formula & space group & method & result \\
\hline
Al$_{6}$BAs$_{7}$ & R3m & GGA-PBEsol & computed lowest direct bandgap 0.324 eV \\
Ir$_{2}$InB & Cmcm & vdW-DF-C09 & computed band-gap energy 0.00 eV \\